First-principles data

Compound & System & Theory & Remark & Result \\
\hline
reconstructed amorphous Al$_{2}$O$_{3}$ with OH, plus 5.4 HF per nm² & recoil ejection of AlF2 from the surface, AlF$_{2}$ kicked collectively along the outward normal, 2 Al–O + 1 Al–F bonds to the surface, Al depth 1.29 Å below the top atom, cell area 1.11 nm², 0 K & r²SCAN & not checked against measurements; a learned potential made the glass & frozen-atom removal energy (to take neutral AlF2 far away with every atom frozen) 9.59 eV \\
rearranged form of bare monoclinic HfO2(001), then modified (added HCl: 2.8 per nm²) & recoil ejection of HfCl from the surface, COM kick to HfCl along the outward normal, 5 Hf-O bonds to slab, group's Hf at depth 2.05 Å from topmost atom, A$_{cell}$ = 1.06 nm², T = 0 K & RPBE on r²SCAN geometries & not checked against measurements & frozen-atom removal energy (to take neutral HfCl far away with every atom frozen) 17.30 eV \\
bare Si(111), with adatoms and rest atoms (2×2) & recoil ejection of Si from the surface, surface-normal outward recoil of the topmost Si (4 Si-Si bonds to the surface), lateral cell 1.54 nm², 0 K & PBEsol on r²SCAN geometries & the same calculation in r2SCAN missed its lab check on differences between elements' cohesive energies & frozen-atom removal energy (to take neutral Si far away with every atom frozen) 6.43 eV \\